compound, symmetry, system, theory, remark, top zone-centre optical mode [1/cm]
trigonal ordered Rb0.5K0.5AuSe, #164, -, r²SCAN, without LO-TO splitting, 132
tetragonal AlSc2N3, #139, "uniaxial [001] strain of +2.25%, laterally clamped", PBEsol, without LO-TO splitting, 672
tetragonal NbTiY2Ge2, #115, -, PET-OMat-S (machine-learned potential), without LO-TO splitting, 258
Nb2Ru, I4/mcm, on the lattice of Nb2Fe, r²SCAN, without LO-TO splitting, 325
tetragonal ordered Sr2LaAl0.5In0.5O, #139, in the Ca4La2AlInO2 lattice, PBEsol, without LO-TO splitting, 425
rhombohedral ZrAlCN, #160, -, PBEsol, without LO-TO splitting, 677
tetragonal NiCaC, #131, in the CaNiN lattice, r²SCAN, without LO-TO splitting, 917
CeOBr, P4/nmm, -, PBEsol+U, "doubtful: the run may have ended in a false, metastable or unconverged electronic or spin state; without LO-TO splitting", 422
Co2FeAl, Fm-3m, -, PBEsol, without LO-TO splitting, 361
In6PAs5, P3m1, -, PBEsol, without LO-TO splitting, 308
Pb2Sn2HgSe5, Cm, -, PBEsol, without LO-TO splitting, 197
ScHfB4, Immm, -, SevenNet-l3i5 (machine-learned potential), without LO-TO splitting, 753